Computed values

1. NbAuGa [P-6m2]: PET-MAD-S 1.6 (machine-learned potential) ΔE$_{f}$ -0.21 eV/atom
2. thulium lead silicide Tm₃PbSi [Pm3̄m]: DFT (PBEsol) V/N 30.4 Å³ per atom
3. MoPtO$_{4}$ [No. 13]: DFT (r2SCAN) V/N 11.2 Å³ per atom
4. SrAuIn [Pnma]: SevenNet-l3i5 (machine-learned potential) V/N 27.2 Å³ per atom
5. Bi$_{3}$Ag$_{4}$SbO$_{4}$S$_{4}$ [No. 107]: vdW-DF-cx (remark: doubtful: it includes the strain energy of another functional's geometry) ΔE$_{f}$ -0.81 eV/atom
6. ZnMgCaSi$_{2}$ [No. 119]: DFT (r2SCAN) bulk modulus 66 GPa
7. BaZnSb2 [P4/nmm], +2.4% biaxial strain in the (001) plane: hybrid DFT (HSE06) calculated E$_{gap}$ 0.00 eV
8. Pt$_{2}$Ge$_{3}$Se$_{5}$ [No. 166]: DFT (PBEsol) ΔE$_{f}$ -0.15 eV/atom
9. F2 I2 Ru1 [Cmmm]: PBE0 magnetic moment per atom 0.00 μB per atom
10. Cu2ZnGeSe4 [Pmn21]: DFT (r2SCAN) ΔE$_{f}$ -0.43 eV/atom
11. PdIn [Pm-3m], -1.5% biaxial strain in the (111) plane: GW (G₀W₀@PBE) D(E) averaged from about 0.2 eV below to about 0.2 eV above E$_{F}$ 0.344 states/eV per atom, average v$_{F}$ 10.51 10⁵ m/s
12. Mg$_{2}$PdK$_{2}$Cl$_{8}$ [No. 12]: PET-OMat-S (machine-learned potential) (remark: without LO-TO splitting) highest phonon wavenumber at q = 0 (without LO–TO splitting) 362 cm-1
13. Pb3CdSnTe5 [R-3m], R3m order with 14% unlike pairs: DFT (r2SCAN) ΔE$_{f}$ -0.44 eV/atom
14. cubic perovskite RuBaO$_{3}$: DFT (r2SCAN) D(E) averaged from about 0.2 eV below to about 0.2 eV above E$_{F}$ 0.257 states/eV per atom, spin polarisation in the vicinity of the Fermi level -53.11 %, largest single-site spin moment (m$_{max}$) 1.595 μ_B
15. Ag$_{2}$CoY$_{3}$ [No. 123]: DFT (PBEsol) ΔE$_{f}$ -0.26 eV/atom
16. CuKSe [No. 129]: WC electron band mass 0.11 m_0